Calculated properties

formula, case, theory, remark, result
"gallium zinc oxide (amorphous, 1 Ga per 1 Zn)", "Ga atom (bonded to 4 O; 3.46 Å from the defect) at an O vacancy (charge 0; the missing O was bonded to 2 Ga and 1 Zn; nearest metals Ga at 1.6 Å, Zn at 1.7 Å, Ga at 2.8 Å, Zn at 3.0 Å and Ga at 3.2 Å)", HSE06 on r2SCAN geometries, such values missed their lab check; a learned potential made the glass, C_Q (e²qQ/h) of ⁷¹Ga 17.5 MHz
bare monoclinic ZrO2(001), "ordered monolayer of the phosphonic acid C18H39O3P (R-PO(OH)2 → RPO3H* + H*, R = octadecyl, H* on a surface anion)", rev-vdW-DF2, "not checked against measurements; the surface may rebuild to a lower form; a small difference, which magnifies errors; at one density or more, includes a rearrangement of the surface; at one density or more, protons moved, so the layer isn't quite the equation's product", ΔE_rxn per additional molecule for a coverage change from 2.48 to 3.73 nm⁻² (exothermic if negative) -4.2 eV